Simulation summary

An O atom (bonded to 1 In and 2 Ga; 3.95 Å from the defect) at interstitial H (charge +1; as a hydroxyl; nearest metals Ga at 2.5 Å, In at 2.6 Å, In at 2.7 Å, In at 2.9 Å and Ga at 2.9 Å) in non-crystalline InGaZnO₄ was studied in r2SCAN meta-GGA (remark: not checked against measurements; a learned potential made the glass; includes a lasting rearrangement of the glass; without the cell's charged background, about 0.2 eV higher per unit of positive charge; with the core hole its sign may differ), where its initial-state contribution to the O 1s binding energy shift from the average over O atoms in the defect-free film equals 0.00 eV and its O 1s binding energy shift in the initial-state approximation, relative to the same atom without the defect equals -0.22 eV.